Calculated properties

* ordered LaMg0.25Zn0.75 (Im-3m): DFT-r2SCAN bulk modulus B_0 44 GPa
* ordered HfSi0.5Sn0.5 (P21/m): PET-MAD-S 1.6 (machine-learned potential) bulk modulus B_0 115 GPa
* CsPbICl2 (P4/mmm): DFT-PBE bulk modulus B_0 19 GPa
* MgAg2 (Fd-3m): EAM (force field) bulk modulus B_0 79 GPa